Within r2SCAN, GaPtAgO4 (101) in Imma, No. 74 (top layer Ga, then Ag, from the bulk band edges) is found to have an E_vac − E_CBM of 4.5 eV.
A Mn-on-Cu substitution (Mn_Cu) in enargite Cu3AsS4 (on the 4b lattice site at 0.25, 0.33, 0.5) was studied in r2SCAN with HSE06 band edges (remark: further charges may be stable), where its number of unpaired electrons in the 0 charge state equals 2.
Se on Zn's site in CdZn4Se5 in R3m (site 3a at 0 0 0.8) was studied in r2SCAN with HSE06 band edges (remark: further charges may be stable), where its number of unpaired electrons in the +1 charge state equals 1, its number of unpaired electrons in the 0 charge state equals 0.00 and its number of unpaired electrons in the -2 charge state equals 0.00.
The K self-interstitial (K_i) in β-K2CO3 was studied in HSE06 (remark: further charges may be stable), where its (+/0) CTL above the VBM equals 5.08 eV and its (+/0) CTL below the CBM equals 0.71 eV.